Computed values

Cu4Ni2Sn3Sb3 in R32 (+3% biaxial strain in the (11-20) plane) was studied in PET-OMat-S (machine-learned potential), where its volume per atom equals 19.2 Å^3/atom.